Computed values

amorphous HfO2 with 6.7 OH per 100 Å² of surface, reaction O-[C6H15Si]* + Hf(NMe2)4 → O-Hf(NMe2)3* + [C6H15Si]NMe2 (Hf(NMe2)4 = tetrakis(dimethylamido)hafnium) at a full inhibitor layer of butyl(dimethylamino)dimethylsilane (bound by SiMe2(nBu)(NMe2) + H* → SiC6H15* + C2H7N; 2.5 per nm²), less one molecule per cell,, A = 1.19 nm² per cell by optB88-vdW//r²SCAN+rVV10 (remark: not checked against measurements; one patch of a glass that a learned potential made; other bonds change too) -> ΔEr for forming the adsorbed products from the non-interacting reactants -0.17 eV, ΔE_rxn (separated reactants → separated products) -1.02 eV